According to LDA, Y3Si2C2 (space group I4/mmm) (on the lattice of U3Si2C2) has an average DOS within approximately ±0.2 eV of the Fermi level of 0.511 states/eV per atom.
At the r²SCAN level, ScPt2Zn (space group Fm-3m) shows an average DOS within approximately ±0.2 eV of the Fermi level of 0.502 states/eV per atom and an average Fermi velocity of 7.193 10⁵ m/s.
According to rSCAN, Rh2Pd3 (space group R-3m) (under 2 GPa pressure) has an average DOS within approximately ±0.2 eV of the Fermi level of 1.679 states/eV per atom.
According to GGA-PBEsol, In3AlAs4 (space group P2/m) (using the In3AlSb4 cell parameters) (remark: doubtful: a control may not isolate what it is meant to, or may not be quite as described) has an average DOS within approximately ±0.2 eV of the Fermi level of 0.500 states/eV per atom.